DFT results

crystal & space group & system & functional & remark & result \\
\hline
monoclinic HfO2 & P21/c, No. 14 & complex of fluorine on the oxygen site and lutetium on the hafnium site (F_O–Lu_Hf), S = 1/2 center of charge +1 and roughly C1 symmetry, on the O site coordinated by 3 Hf at 2.08 Å on average & DD-PBE0 on HSE06 geometries & - & total fluorine spin population 0.00 electrons; total hafnium spin population -0.04 electrons; total lutetium spin population 0.00 electrons; total oxygen spin population 1.03 electrons \\
hafnon (HfSiO4) & - & complex of fluorine on the oxygen site and phosphorus on the silicon site (F_O–P_Si), charge state -1, total spin 1/2, approximate point group C1 & r2SCAN on HSE06 geometries & this charge is never the stable one & total fluorine spin population 0.03 electrons; total hafnium spin population 0.06 electrons; total oxygen spin population 0.37 electrons; total phosphorus spin population 0.50 electrons; total silicon spin population 0.04 electrons \\
monoclinic ZrO2 & - & complex of niobium on the zirconium site and interstitial fluorine (Nb_Zr–F_i), Q = -2, S = 1, ~C1 & PBEsol on HSE06 geometries & - & total fluorine spin population 0.01 electrons; total niobium spin population 1.24 electrons; total oxygen spin population 0.47 electrons; total zirconium spin population 0.29 electrons \\